1. Pt5Ag [P4/mmm]: HSE06 formation energy 0.00 eV/atom
2. Sr2RhAuN [P4/mmm]: PBEsol formation energy -0.67 eV/atom
3. Ta2WVC2 [Pm]: PBEsol formation energy -0.50 eV/atom
4. PdSnIn2 [Cmmm]: PBEsol formation energy -0.13 eV/atom
5. Al8AsN7 [F-43m]: PBEsol formation energy -1.08 eV/atom
6. IrCu8 [I4/mmm]: OFR2 (remark: doubtful: it includes the strain energy of another functional's geometry) formation energy 0.05 eV/atom
7. CaZrO3 [R-3c]: LAK (remark: doubtful: it includes the strain energy of another functional's geometry) formation energy -3.62 eV/atom [observed: CaZrO3 (perovskite, Pnma): formation enthalpy = -1766.9 kJ/mol (298.15 K)]
8. MgZn3Se2Te2 [Amm2]: HSE06 (remark: doubtful: it includes the strain energy of another functional's geometry) formation energy -0.83 eV/atom
9. Cd3HgS2Te2 [R3m]: r2SCAN formation energy -0.53 eV/atom
10. Ba2PdGe [Amm2]: PBEsol formation energy -0.59 eV/atom
11. Pb4ZnSe2Te3 [R3m]: MACE-MPA-0 (machine-learned potential) formation energy -0.41 eV/atom
12. In2Al2N3As [C2]: PBEsol formation energy -0.47 eV/atom
13. Ga3B4P7 [R3m]: r2SCAN formation energy -0.24 eV/atom
14. ordered Mg0.5Cd0.5Te [R3m]: r2SCAN formation energy -0.81 eV/atom
15. ordered In0.5Ga0.5P [R-3m]: PBEsol formation energy -0.16 eV/atom
16. Ba2Ag2In [Immm]: r2SCAN formation energy -0.38 eV/atom
17. Ca2SiTe4 [I-42m]: LDA formation energy -0.76 eV/atom
18. K2GeSnBi2 [P3m1]: PET-MAD-S 1.6 (machine-learned potential) formation energy -0.30 eV/atom
19. TiTaNb4N6 [P-6m2]: r2SCAN+SOC formation energy -1.39 eV/atom
20. LaMgGa2Al [I-4m2]: BEEF-vdW formation energy -0.47 eV/atom
21. EuC2 [I4/mmm]: PBEsol formation energy -0.05 eV/atom [observed: EuC2 (phase not stated): formation enthalpy = -37.9 kJ/mol]
22. Lu5In [P4/mmm]: optB88-vdW formation energy -0.13 eV/atom
23. InGaTe2 [R3m]: rVV10 formation energy -0.30 eV/atom
24. SrPbF6 [R-3m]: PBEsol formation energy -2.66 eV/atom
25. ordered Ge0.75Si0.25 [R3m]: HSE06 (remark: doubtful: it includes the strain energy of another functional's geometry) formation energy 0.01 eV/atom
26. In4Al2P3Sb3 [P3m1]: PBEsol formation energy -0.14 eV/atom
27. InGaB2N4 [Amm2]: HSE06 formation energy -0.20 eV/atom
28. CrFeCoSn [F-43m]: PET-OMat-S (machine-learned potential) formation energy 0.13 eV/atom
29. PbZn3Se2Te2 [Pm]: WC (remark: doubtful: it includes the strain energy of another functional's geometry) formation energy -0.39 eV/atom
30. Mg2In [P-62m]: PET-MAD-S 1.6 (machine-learned potential) (remark: doubtful: it relaxed to a cell whose proportions differ from the given one's by over 8%) formation energy -0.14 eV/atom
31. Nb2Pt3 [Immm]: AM05 formation energy -0.66 eV/atom
32. ordered Ba5In0.5Ga0.5 [I4/mmm]: MACE-MPA-0 (machine-learned potential) formation energy -0.12 eV/atom